DFT-r2SCAN predicts that WTiSe4 (Cmmm, orthorhombic) has a volume of 22.1 Å³ per atom. vdW-DF2 predicts that Ca2TeF2 (P-3m1) has a volume of 22.2 Å³ per atom.